Computed values

When CaAsP2 (P-1) (for T = 300 K) is calculated with r2SCAN, the κL is 4.1 W/m-K, the phonon thermal conductivity of the isotopically pure crystal is 4.2 W/m-K, the lattice thermal conductivity κL for 100 nm grains is 2.8 W/m-K, the thermal diffusivity due to phonons is 2.4 mm²/s, the volumetric heat capacity at constant volume is 1.74 MJ/(m³ K) and the anharmonic linewidth/frequency (heat-capacity-weighted, %) is 1.3.
When holes in Ca5Si2N6 (C2/c) is calculated with r2SCAN with spin–orbit coupling, the 300 K Seebeck coefficient when doped to 1e+18 carriers per cubic centimeter is 564 μV/K, the 300 K Seebeck coefficient when doped to 1e+19 carriers per cubic centimeter is 366 μV/K, the 300 K Seebeck coefficient when doped to 1e+20 carriers per cubic centimeter is 177 μV/K and the 300 K Seebeck coefficient when doped to 1e+21 carriers per cubic centimeter is 52 μV/K.
We ran r2SCAN on Hf2PdSb3 (P-4m2) and found that its Drude plasma frequency in the a direction is 4.7 eV and its ħω_p,c is 1.7 eV.
We ran HSE06 with spin–orbit coupling on BaAg2SiTe3Se (P1) and found that its σ/τ (no doping, third principal direction, T = 300 K) is 1.7e-05 ×10¹⁸ per Ω m s, its σ/τ (no doping, third principal direction, T = 600 K) is 0.0094 ×10¹⁸ per Ω m s and its σ/τ (no doping, third principal direction, T = 900 K) is 0.098 ×10¹⁸ per Ω m s.